compound  symmetry  case  theory  remark  result
InGaZnO4 in a low-density amorphous state at 5.53 g/cm³  -  O atom (bonded to 1 In, 1 Ga and 1 Zn; 3.68 Å from the defect) at interstitial H (charge -1; as a hydroxyl; nearest metals Zn at 2.4 Å, Zn at 2.6 Å, In at 2.8 Å, Zn at 3.2 Å and In at 3.3 Å)  LAK on r2SCAN geometries  such values missed their lab check; a learned potential made the glass; metals trap two of the electrons, and in HSE06 such forms are almost never as stable as charge +1; the sign means little, as η is near 1  C_Q (e²qQ/h) of ¹⁷O -4.47 MHz
4-atom Rh cluster on TiN(111), with a full layer of O in the places of the next N, and H on one O in three  -  -  r2SCAN+rVV10  an idealized termination; this method missed its lab check; reactions weren't searched for, so a lower one may exist  energy of a surface-bond-breaking form relative to the ground-state intact form -2.13 eV
dangling bond on a silicon atom with two Si and one O nearest neighbors, in the vicinity of the interface of the Si(001)/SiO2/HfO2 stack  -  0.6 Å into the Si from interface 1, the upper (001) face of Si against SiO2, total charge 0, reaction: Si-H → H in one of that atom's back bonds  r2SCAN + transition-state theory with a kT/h prefactor  one path at one site in one model; the same calculation in HSE06 missed its lab check  order of magnitude, log10(k/s⁻¹), of the forward rate with zero-point vibrational energy correction at 125 °C -13.5; order of magnitude, log10(k/s⁻¹), of the forward rate with zero-point vibrational energy correction at 400 °C -2.5
interstitial Se inside the layer in free-standing monolayer MoSSe (Janus 2H)  -  -  dielectric-dependent range-separated hybrid r2SCAN  -  stable defect charge q (E_F = midgap) 0.00 e; stable charge state, max. 2 e; q_min (stable charge states) -1 e
oxygen vacancy in amorphous In–Ga–O (In:Ga = 1:1)  -  180-atom sample no. 2, Fermi level at the conduction band minimum, against ½O2  HSE06  a learned potential made the glass; not checked against measurements; corrected for the glass's own relaxation  sum of the lowest formation energy and the long-range migration barrier, charge +2 3.36 eV
iridium (Ir)  Fm-3m  substrate-free layer, 0.68 nm thick, parallel to the (110) plane, 5 atomic layers, with 9.5 Cl atoms/nm² adsorbed in an ordered layer on the top face  PBEsol + non-self-consistent spin-orbit coupling on rescaled r2SCAN geometries  functionals differ widely on its moments  DOS at E_F per conductor atom 1.45 states/(eV atom)
H–Si(100)(2×1) with one Si–H bond per dimer atom  -  C atom (in C11H21O2; bonded to 4 C; one of 2 alike) of reacted 2,2,6,6-tetramethyl-3,5-heptanedione (enol) (turned into C11H21O2 (with H from the slab, on Si)), coverage 0.42 per nm²  r2SCAN+rVV10  other products may be lower  shortest C-C bond distance 1.53 Å; maximum C–C bond length 1.55 Å; z coordinate relative to the highest non-hydrogen atom of the slab without adsorbate 3.3 Å
intermetallic IrAl  Pm-3m  V_Al–O complex, O next to 4 Al and 1 Ir, one Ir atom moved from its own site to a site of Al, including the vacancy's formation, O taken from H2O with release of H2, removed Al referred to the pure element  r²SCAN  not checked against measurements; the real crystal is probably full of vacancies, unlike this ideal one  solution energy E_sol excluding zero-point energy 4.44 eV; ZPE-corrected solution energy 4.21 eV
perovskite-type BaTiO3 with 2 Y and 1 vacancy, both on the Ba sublattice, per 8 formula units  -  lowest arrangement found, stress-free, space group P4mm, pseudocubic axes a ≤ b ≤ c, single domain at 0 K and fixed strain  r2SCAN+rVV10 with PBEsol's Born charges and ε∞  this method missed its lab check; functionals give different forms of the perovskite cell; the cell is polar, so this may be a frozen ferroelectric's response  large-signal ε_r (E ∥ b, ±1 MV/cm) 52.3; b-axis polarization induced by an electric field of 1 MV/cm 4.54 μC/cm²; ESD at 1 MV/cm along b 2.27 J/cm³
pristine Ru(0001)  -  reaction SiMe3Cl → C3H8ClSi* + H* (by C-H scission; SiMe3Cl = chlorotrimethylsilane), 1.01 nm² cell  RPBE//r2SCAN+rVV10  not checked against measurements  ΔE_r for forming the adsorbed products from the non-interacting reactants, with the surface annealed 0.33 eV
β-Si3N4  P63/m  interstitial Ti, charge +2, spin 1, about S6 symmetry, nucleus: Ti with 6 N at 2.39 Å, part of the defect and with the most spin  r2SCAN on HSE06 geometries  -  net spin within the atom's Voronoi cell 1.747 electrons
near-interface oxygen vacancy in a-Al2O3/a-InGaZnO4  -  0.2 Å into the amorphous InGaZnO4 from interface 1, total charge +2, reaction: H in the O vacancy + H on a nearby anion → the vacancy + H2  r2SCAN + transition-state theory with a kT/h prefactor  one path at one site in one model; not checked against measurements  order of magnitude, log10(k/s⁻¹), of the forward rate with zero-point vibrational energy correction at 125 °C -3.9; order of magnitude, log10(k/s⁻¹), of the forward rate with zero-point vibrational energy correction at 400 °C 3.2; common logarithm of the zero-point-corrected back-reaction rate in s⁻¹ at 125 °C 4.6; common logarithm of the zero-point-corrected back-reaction rate in s⁻¹ at 400 °C 8.2
alpha-alumina  -  Y substitutional on Al, charge +1, spin 1/2, about C1 symmetry, nucleus: Al with 5 O at 1.79 to 2.00 Å, 2.34 Å from the atom with the most spin  PBEsol on HSE06 geometries  the sign means little, as η is near 1  ²⁷Al C_Q -6.67 MHz
SiMe2(NMe2)2 adsorbed on fluorinated β-Ga2O3(010), with 2.9 terminal F and 8.7 bridging F per nm²  -  coverage 0.73 per nm², intact  RPBE-D3//r2SCAN+rVV10  not checked against measurements; the surface is metastable, as it has a lower form  adsorption energy E_ads (negative = exothermic) -1.79 eV
tungsten (W)  Im-3m  Si substituting for W at the unstable stacking fault for 1/2[11-1] slip on (112)  PBEsol on r2SCAN geometries  not checked against measurements  segregation energy at the site closest to the fault plane (negative = bound) -1.114 eV
a-HfO2 (6.7 OH/nm²)  -  reaction [C4H4N]* + HfCp(NMe2)3 → NMe2* + [C4H4N]Hf(C5H5)(NMe2)2 (HfCp(NMe2)3 = (cyclopentadienyl)tris(dimethylamido)hafnium) at a full inhibitor layer of pyrrole (bound by pyrrole + OH* → C4H4N* + H2O; 3.3 per nm²), 1.19 nm² cell, gas at 10 Pa  transition-state theory on rev-vdW-DF2//r2SCAN+rVV10  not checked against measurements; an unconfirmed saddle; one patch of a glass that a learned potential made; with estimated vibrations  Arrhenius activation energy referenced to the adsorbed state at 250 °C 1.44 eV; log k (base 10, k in s⁻¹) for the surface reaction from the adsorbed state at 250 °C -4.4; log k_b (base 10, backward reaction, s⁻¹) at 250 °C -0.9; log10 of the reactive sticking coefficient at 250 °C -16.2